Computed values

LiTeO2Cl [P21/m] by r²SCAN+rVV10 shifted to the HSE06 gap => refractive index at long wavelengths 2.02, electronic permittivity 4.10, refractive index at 589 nm 2.10, birefringence at long wavelengths 0.270, birefringence at 589 nm 0.317, Abbe number 20
In2TeSe2 [C2/m] by r²SCAN+rVV10 shifted to the HSE06 gap => refractive index at long wavelengths 3.14, electronic permittivity 9.87, refractive index at 589 nm 3.69, birefringence at long wavelengths 0.181, birefringence at 589 nm 0.759, onset of direct absorption at 1 per μm 1.15 eV